First-principles data

HfSnPtS2Se4 (Cm) / rev-vdW-DF2 / hole mass (harmonic mean over directions): 0.515 m_e / energy of mixing from Sn2PtS2Se4 and Hf2PtS2Se4 in the Cm structure: 9.267 meV/atom
K2ZrCl4Br2 (I4/m) / r²SCAN (remark: doubtful) / hole mass (harmonic mean over directions): 2.181 m_e
Ga5P2As2Sb (C2) / PBEsol / hole mass (harmonic mean over directions): 0.125 m_e / shear modulus (Hill average): 43.88 GPa / Young's modulus (Hill average): 109.0 GPa / Poisson's ratio (Hill average): 0.243 / Vickers hardness (empirical estimate): 6.625 GPa
Sr2SbBr (I4_1/amd) / LDA / hole mass (harmonic mean over directions): 0.420 m_e / shear modulus (Hill average): 19.64 GPa / Young's modulus (Hill average): 49.20 GPa / elastic constant C11: 93.37 GPa / elastic constant C12: 10.38 GPa